First-principles data

Ge4SSeTe2 [Pm]; rVV10 (remark: doubtful); average electron effective mass 0.22 mₑ
titanium nitride (TiN), +0.75% strain applied along the [110] axis; PBE; near-Fermi-level density of states (DOS, window half-width ≈ 0.2 eV) 0.428 states/eV per atom; average electron speed at the Fermi level 6.963 10⁵ m/s; strain energy Es 0.625 meV per atom; uniaxial stress (tension positive) 3.287 GPa
La2ScTiO6 [P4/mmm], at 1.5 GPa; PBE (remark: doubtful); maximum spin magnetic moment on a single atom 0.255 μB
Ba4Ti3O10 [Cmce]; rigid-ion Morse (force field) (remark: doubtful); cell volume per atom 13.9 Å³/atom
ZnHgSTe [No. 115]; HSE06; calculated electronic band gap 0.65 eV
intermetallic PdCo [No. 166], biaxial ε∥ = -0.75%, (0001) plane; PBEsol (remark: not the ground state); lattice strain perpendicular to the (0001) planes 0.543 %
intermetallic AgIn [No. 166]; PBE; near-Fermi-level density of states (DOS, window half-width ≈ 0.2 eV) 0.349 states/eV per atom
Au4N3Br3 [No. 5]; r²SCAN; formation enthalpy 0.85 eV/atom